DFT results

Fe3Sn (Fm-3m)
functional: MACE-MPA-0 (machine-learned potential)
bulk modulus: 161 GPa

InGe2TaO6 (#123)
functional: r2SCAN+rVV10
remark: doubtful
hole mass (harmonic mean over directions): 0.971 m_e

CaZnPt3O8 (R3m)
functional: PBE
mean electron mass: 1.21 m_e

PbCdSnTe3 (Cm)
functional: PET-OMat-S (machine-learned potential)
remark: without LO-TO splitting
top optical phonon: 115 cm-1

Zr3SrBa2O9 (#164)
functional: MACE-MPA-0 (machine-learned potential)
elastic constant C44: 92.52 GPa
Poisson's ratio (Hill average): 0.265
longitudinal speed of sound in a polycrystal: 6.822 km/s
transverse speed of sound in a polycrystal: 3.857 km/s
elastic Debye temperature: 515.5 K

SiGe (Imm2)
functional: PBEsol
energy of formation: 0.01 eV/atom

Li8GeO6 (#185)
functional: r2SCAN
elastic constant C33: 148.2 GPa
elastic constant C44: 63.60 GPa
Poisson's ratio (Hill average): 0.217
longitudinal speed of sound in a polycrystal: 7.647 km/s
transverse speed of sound in a polycrystal: 4.597 km/s
elastic Debye temperature: 721.7 K

Os2RbC6 (#227)
functional: MACE-MPA-0 (machine-learned potential)
remark: without LO-TO splitting
top optical phonon: 967 cm-1

Nb3Co3Ge2Si (P-62m)
functional: PBEsol
density: 8.560 g/cm³
mean distance to the nearest neighbour: 2.440 Å
lattice constant a: 6.198 Å
lattice constant c: 3.667 Å
mean distance from the Nb site to its 15 nearest neighbours: 2.878 Å

BeLaSbO (#129)
functional: LDA
hole mass (harmonic mean over directions): 0.273 m_e

In2GaSb3 (P3m1)
functional: LDA
remark: doubtful: it includes the strain energy of another functional's geometry
energy of formation: -0.07 eV/atom

AgNaH2O2 (#28), +2.4% (010) biaxial strain
functional: PBE
calculated smallest direct gap: 1.424 eV